compound & symmetry & case & method & remark & result \\
\hline
Al1 Ir2 Sr1 Ta1 & I-4m2 & (100) face, slab thickness = 6.3 Å & r2SCAN & - & density of states N(E) averaged over approximately EF ± 0.2 eV 0.593 states/eV per atom \\
Ag1 Cu9 & P4/mmm & - & LDA & - & density of states N(E) averaged over approximately EF ± 0.2 eV 0.289 states/eV per atom \\
C3 Hf1 Nb1 W1 & P3m1 & (11-20) face, slab thickness = 7.9 Å & r2SCAN+D3(BJ) & - & density of states N(E) averaged over approximately EF ± 0.2 eV 0.322 states/eV per atom \\
Cr1 Mo1 N4 V2 & P3m1 & (11-20) face, slab thickness = 4.1 Å & HSE06 & - & density of states N(E) averaged over approximately EF ± 0.2 eV 0.440 states/eV per atom \\
Cu3 In2 Pd4 & C2/m & (010) face, slab thickness = 4.0 Å & PBEsol & - & density of states N(E) averaged over approximately EF ± 0.2 eV 0.543 states/eV per atom \\
Cu1 Hf1 Ti1 & I4mm & (110) face, slab thickness = 10.7 Å & r2SCAN & - & density of states N(E) averaged over approximately EF ± 0.2 eV 1.014 states/eV per atom \\
Fe2Co2Al7 & C2/m & (010) surface, 3.7 Å film & PBEsol & - & density of states N(E) averaged over approximately EF ± 0.2 eV 0.924 states/eV per atom; spin polarization around the Fermi energy -16.38 %; largest on-site spin moment 1.413 μB \\
Rh1 Sr2 Zn1 & R3m & (11-20) face, slab thickness = 6.5 Å & r2SCAN & doubtful & density of states N(E) averaged over approximately EF ± 0.2 eV 0.595 states/eV per atom \\
Al1 Co1 Ge1 & P4/nmm & - & optB86b-vdW & - & density of states N(E) averaged over approximately EF ± 0.2 eV 0.430 states/eV per atom; spin polarization around the Fermi energy 24.82 %; largest on-site spin moment 0.464 μB \\
Pt7Au2 & P-31m & (0001) surface, 20.6 Å film & vdW-DF-C09 & - & density of states N(E) averaged over approximately EF ± 0.2 eV 1.413 states/eV per atom \\
Al4 Co1 Ir1 Rh2 & R-3m & - & r2SCAN & - & density of states N(E) averaged over approximately EF ± 0.2 eV 0.361 states/eV per atom \\
Ca1 S2 Y1 & - & (110)-oriented film, ~11 Å slab cut parallel to {100} of the cubic parent structure, with Sr occupying the outermost Ca sites & SOGGA & - & density of states N(E) averaged over approximately EF ± 0.2 eV 0.288 states/eV per atom \\
Y2Ni2Cu3 & C2/m & - & r2SCAN+rVV10 & - & density of states N(E) averaged over approximately EF ± 0.2 eV 0.533 states/eV per atom \\
LaCuGe2 & Cmcm & - & BLYP & - & density of states N(E) averaged over approximately EF ± 0.2 eV 0.298 states/eV per atom \\
Ni4 Rh3 & - & (001)-oriented film, parent-cubic {100} orientation, with a thickness of about 12 Å & HSE06 & - & density of states N(E) averaged over approximately EF ± 0.2 eV 0.520 states/eV per atom; spin polarization around the Fermi energy -50.23 %; largest on-site spin moment 1.123 μB \\
Fe2 Ge1 P1 Y1 & I4mm & (100) face, slab thickness = 7.7 Å & PBEsol & - & density of states N(E) averaged over approximately EF ± 0.2 eV 0.860 states/eV per atom; spin polarization around the Fermi energy -33.41 %; largest on-site spin moment 1.637 μB \\
Zr2Co2Al & Immm & (010) surface, 10.4 Å film & LDA & - & density of states N(E) averaged over approximately EF ± 0.2 eV 0.858 states/eV per atom \\
Cu2 Ga2 Y1 & P4/nmm & (100) face, slab thickness = 4.0 Å & PBEsol & - & density of states N(E) averaged over approximately EF ± 0.2 eV 0.727 states/eV per atom \\
Hf4 N4 Ta1 & I4/m & - & r2SCAN & - & density of states N(E) averaged over approximately EF ± 0.2 eV 0.264 states/eV per atom \\
Co3 Fe5 Ni1 Pd1 & P4mm & - & HSE06 & - & density of states N(E) averaged over approximately EF ± 0.2 eV 0.215 states/eV per atom; spin polarization around the Fermi energy -9.19 %; largest on-site spin moment 3.416 μB \\
Sc3Ir2Ni & P4/mmm & - & PBEsol & - & density of states N(E) averaged over approximately EF ± 0.2 eV 0.432 states/eV per atom; G_Hill 70.12 GPa; isotropic Young's modulus in the Voigt–Reuss–Hill (VRH) scheme 183.2 GPa; C11 250.9 GPa; C12 103.3 GPa; C13 118.1 GPa \\
Ca3 In3 Pd1 Sn2 & P-62m & (10-10) face, slab thickness = 19.6 Å & r2SCAN & doubtful & density of states N(E) averaged over approximately EF ± 0.2 eV 0.433 states/eV per atom \\
Pd2Zn5 & - & (100) film, about 13 Å thick, with Hg for the outermost Zn & PBEsol & - & density of states N(E) averaged over approximately EF ± 0.2 eV 0.353 states/eV per atom \\
ZrPtGa2 & Pnma & (001) surface, 19.7 Å film & vdW-DF3-opt2 & - & density of states N(E) averaged over approximately EF ± 0.2 eV 0.405 states/eV per atom \\